Simulation summary

At the PBEsol+DMFT level, the manganese iron zinc nitride MnFe2ZnN (space group #123) ((110) biaxial strain, ε = +2%) shows a largest paramagnetic-state d-shell local moment at long times of 3.146 μ_B and a maximum equal-time d-shell moment of 3.387 μ_B. According to PBEsol+DMFT, TiNbGaAl intermetallic (space group #47) ((100) biaxial strain, ε = -2%) has a largest paramagnetic-state d-shell local moment at long times of 0.129 μ_B, a maximum equal-time d-shell moment of 1.711 μ_B and a quasiparticle mass enhancement 1/Z of 1.147.